Calculated properties

DFT (r2SCAN) gives Sc₂MnPdC (No. 123) a 3d orbital population per Sc atom (occupied states) of 1.8, a barycentre of the filled part of the Sc 3d band referenced to the Fermi energy of -2.25 eV, a 3d orbital population per Mn atom (occupied states) of 5.5, a barycentre of the filled part of the Mn 3d band referenced to the Fermi energy of -2.98 eV, a 4d orbital population per Pd atom (occupied states) of 9.3 and a barycentre of the filled part of the Pd 4d band referenced to the Fermi energy of -3.11 eV.
DFT (r2SCAN) gives Y₆RuGa₂ (No. 189) a 4d orbital population per Y atom (occupied states) of 2.0, a barycentre of the filled part of the Y 4d band referenced to the Fermi energy of -1.41 eV, a 4d orbital population per Ru atom (occupied states) of 7.5, a barycentre of the filled part of the Ru 4d band referenced to the Fermi energy of -1.91 eV, a 4s orbital population per Ga atom (occupied states) of 1.2 and a barycentre of the filled part of the Ga 4s band referenced to the Fermi energy of -6.08 eV.
DFT (r2SCAN) gives Ba₂BiGaO₆ (No. 166) a 4s orbital population per Ga atom (occupied states) of 0.5, a band center ε_4s − E_VBM of occupied Ga states of -5.50 eV, a 4p orbital population per Ga atom (occupied states) of 0.7, a band center ε_4p − E_VBM of occupied Ga states of -3.30 eV, a 2p orbital population per O atom (occupied states) of 5.1 and a band center ε_2p − E_VBM of occupied O states of -1.67 eV.
DFT (r2SCAN) predicts that Hf3SnB (Cmcm) has a 2p orbital population per B atom (occupied states) of 2.6 and a barycentre of the filled part of the B 2p band referenced to the Fermi energy of -2.34 eV.
DFT (r2SCAN) gives NiPdPtZn (I-4m2) a 3d orbital population per Zn atom (occupied states) of 10 and a barycentre of the filled part of the Zn 3d band referenced to the Fermi energy of -7.27 eV.
r2SCAN+U gives sodium manganese silicate (No. 7) a 3d orbital population per Mn atom (occupied states) of 5.2, a band center ε_3d − E_VBM of occupied Mn states of -1.81 eV, a 3p orbital population per Si atom (occupied states) of 0.9, a band center ε_3p − E_VBM of occupied Si states of -4.53 eV, a 2p orbital population per O atom (occupied states) of 5.3 and a band center ε_2p − E_VBM of occupied O states of -3.05 eV.
r2SCAN+U gives BaSrNi₄V₄O₁₆ (No. 120) a 5p orbital population per Ba atom (occupied states) of 5.9, a band center ε_5p − E_VBM of occupied Ba states of -10.31 eV, a 3d orbital population per Ni atom (occupied states) of 8.2, a band center ε_3d − E_VBM of occupied Ni states of -2.34 eV, a 3d orbital population per V atom (occupied states) of 2.9 and a band center ε_3d − E_VBM of occupied V states of -3.28 eV.
r2SCAN+U gives CaScPuO6 (P-31c) a 2p orbital population per O atom (occupied states) of 4.7 and a band center ε_2p − E_VBM of occupied O states of -2.06 eV.
DFT (r2SCAN) gives LaFe₄Si (No. 65) a 3p orbital population per Si atom (occupied states) of 3.3 and a barycentre of the filled part of the Si 3p band referenced to the Fermi energy of -3.54 eV.
DFT (r2SCAN) predicts that InNb(PO₄)₂(SO₄) (No. 9) has a 3p orbital population per P atom (occupied states) of 1.0, a band center ε_3p − E_VBM of occupied P states of -4.95 eV, a 3p orbital population per S atom (occupied states) of 1.2, a band center ε_3p − E_VBM of occupied S states of -6.67 eV, a 2p orbital population per O atom (occupied states) of 4.9 and a band center ε_2p − E_VBM of occupied O states of -2.96 eV.
r2SCAN+rVV10 predicts that TlScSnCl₆ (No. 149) has a 5p orbital population per Sn atom (occupied states) of 1.3, a 3p orbital population per Cl atom (occupied states) of 5.4 and a band center ε_3p − E_VBM of occupied Cl states of -2.58 eV.
DFT (r2SCAN) predicts that Li₂MnTiSe₄ (No. 10) has a 3d orbital population per Mn atom (occupied states) of 5.3, a barycentre of the filled part of the Mn 3d band referenced to the Fermi energy of -3.26 eV, a 3d orbital population per Ti atom (occupied states) of 2.6, a barycentre of the filled part of the Ti 3d band referenced to the Fermi energy of -3.01 eV, a 4p orbital population per Se atom (occupied states) of 4.9 and a barycentre of the filled part of the Se 4p band referenced to the Fermi energy of -3.15 eV.
r2SCAN+rVV10 gives K3LaTh2Te6 (C2/m) a 3p orbital population per K atom (occupied states) of 6.0, a barycentre of the filled part of the K 3p band referenced to the Fermi energy of -15.43 eV, a 5d orbital population per La atom (occupied states) of 2.0, a 4f orbital population per La atom (occupied states) of 0.2, a barycentre of the filled part of the La 4f band referenced to the Fermi energy of -2.83 eV and a 6d orbital population per Th atom (occupied states) of 2.6.
r2SCAN+rVV10 predicts that C₁₁H₁₃NO₃S (No. 2) has a 2p orbital population per N atom (occupied states) of 3.7, a band center ε_2p − E_VBM of occupied N states of -4.76 eV, a 3p orbital population per S atom (occupied states) of 1.7 and a band center ε_3p − E_VBM of occupied S states of -7.03 eV.
r2SCAN+rVV10 gives TlLaOSe (No. 12) a 6s orbital population per Tl atom (occupied states) of 1.7, a band center ε_6s − E_VBM of occupied Tl states of -4.96 eV, a 6p orbital population per Tl atom (occupied states) of 1.0, a band center ε_6p − E_VBM of occupied Tl states of -2.93 eV, a 5d orbital population per La atom (occupied states) of 1.3 and a band center ε_5d − E_VBM of occupied La states of -3.16 eV.
DFT (r2SCAN) predicts that Y3Ni4B4C3 (I4/mmm) has a 4d orbital population per Y atom (occupied states) of 1.9, a barycentre of the filled part of the Y 4d band referenced to the Fermi energy of -3.63 eV, a 3d orbital population per Ni atom (occupied states) of 8.8, a barycentre of the filled part of the Ni 3d band referenced to the Fermi energy of -2.54 eV, a 2p orbital population per B atom (occupied states) of 2.6 and a barycentre of the filled part of the B 2p band referenced to the Fermi energy of -4.85 eV.